Calculated properties

Calculations on H1 Li1 O3 Zn2 (#36) with HSE06 yield a computed band gap of 3.42 eV. With r2SCAN, we obtain for ordered Ni<sub>4</sub>Ga<sub>0.5</sub>Al<sub>0.5</sub> (#123) a volume of 10.9 Å³/atom. With r2SCAN+rVV10, we obtain for As4 Rb4 Si1 Ti1 (#23) a formation energy of -0.69 eV/atom. Calculations on Cu1 In3 Ni1 (#156) with r2SCAN+rVV10 yield a magnetic moment of 0.00 μB/atom. With r2SCAN, we obtain for B2 PdBe (Pm-3m) a computed band gap of 0.00 eV. Calculations on KCo2ThN2 (P42/mcm) (elements: metals) with r2SCAN yield an energy of the cheapest swap of two unlike atoms of 0.32 eV. With r2SCAN+rVV10, we obtain for the (101) surface of CaAlGeN3 (P21) a semilocal ionisation energy of 5.35 eV and a semilocal electron affinity of 1.52 eV. Calculations on Cd2TeS (Pmc21) with QSGW with the vertex yield a band gap by QSGW with the vertex of 1.48 eV and a least direct gap by QSGW with the vertex of 1.48 eV. With r2SCAN, we obtain for the (001) surface plane of Co4 Cr4 Ga1 O16 Sc3 (#3) (remark: may be polar) a surface energy of 1.52 J/m2. Calculations on Ba2ScSbO6 (Fm-3m) with r2SCAN yield a formation energy of -2.96 eV/atom. Calculations on the (411) surface plane of tetragonal Mo<sub>5</sub>Si<sub>3</sub> with r2SCAN yield a surface energy of 2.58 J/m2. Calculations on ZrNiSb (Pnma) (compare: mixture) with LDA yield a volume in LDA of 16.96 Å³ per atom and a formation energy in LDA of -0.721 eV per atom. Calculations on Hf2 O6 Zr1 (#136) with HSE06 yield a computed band gap of 5.52 eV. Calculations on Ca1 O7 Ti3 (#62) with r2SCAN yield a shear modulus of 40 GPa and a Young's modulus of 94 GPa. With r2SCAN+U, we obtain for Ir1 O16 Sc3 V4 (#12) a formation energy of -2.71 eV/atom. Calculations on Na20Ag3InGe8Se28 (P1) with HSEsol yield a formation energy of -0.83 eV/atom. With r2SCAN+D4, we obtain for As4 S4 (#15) a shear modulus of 5 GPa and a Young's modulus of 14 GPa. Calculations on C5 Sc7 (#12) with r2SCAN yield a density of 3.65 g/cm³, an energy above competing phases of 83 meV/atom, a cohesive energy of 6.07 eV/atom and a states at Fermi level of 0.40 per eV per atom. Calculations on Ag1 In1 S2 Se2 Sn1 (#74) with r2SCAN yield a density of 5.51 g/cm³, an energy above competing phases of 1 meV/atom and a cohesive energy of 3.31 eV/atom. Calculations on CeThO4 (I41/amd) (ion: Cu, by: interstitial, directions: 1) with r2SCAN (on a learned potential's structures, which DFT didn't relax again where its forces were small, with any size correction from that potential's own relaxations) yield a migration barrier for interstitial Cu along the easiest path of 1.91 eV. Calculations on the (010) surface plane of ordered Ge<sub>0.05</sub>Si<sub>0.95</sub>C (#6) with r2SCAN+rVV10 yield a semilocal electron affinity of 3.37 eV and a semilocal ionisation energy of 5.87 eV. Calculations on As3 Bi1 Ga5 Ge1 (#8) with r2SCAN yield a shear modulus of 33 GPa and a Young's modulus of 85 GPa. Calculations on Ac2Se3 (I-42d) with HSE06 yield a computed band gap of 2.69 eV. With r2SCAN+rVV10, we obtain for Cs1 Cu1 O3 Sn1 (#15) a density of 5.06 g/cm³, an energy above competing phases of 116 meV/atom and a cohesive energy of 4.24 eV/atom. Calculations on Cl1 Cu1 Ir2 P2 (#139) with r2SCAN yield a magnetic moment of 0.00 μB/atom. With r2SCAN, we obtain for C5 Sn3 Ta3 V4 (#160) a magnetic moment of 0.00 μB/atom. Calculations on Ba8 Hf3 O24 Ta4 (#65) with r2SCAN yield a bulk modulus of 144 GPa. Calculations on In8 S8 Se14 W7 (#174) with HSE06 yield a computed band gap of 0.88 eV. Calculations on B2 Cr1 O6 (#4) with r2SCAN+rVV10 yield a formation energy of -2.10 eV/atom. With PBEsol, we obtain for Ca3 Co6 La2 (#166) a volume of 22.4 Å³/atom. Calculations on O9 Sc4 Sr3 (#146) with r2SCAN yield a density of 4.45 g/cm³, an energy above competing phases of 39 meV/atom and a cohesive energy of 6.47 eV/atom. Calculations on Cu6 O8 Pt1 (#47) with r2SCAN (remark: the magnetic order is undecided) yield a largest atomic moment of 0.53 μB, a magnetisation of 0.00 T, a size of the spin polarisation at Fermi level of 0.00 % and a lead of parallel spins over the best other order of -29 meV per magnetic atom.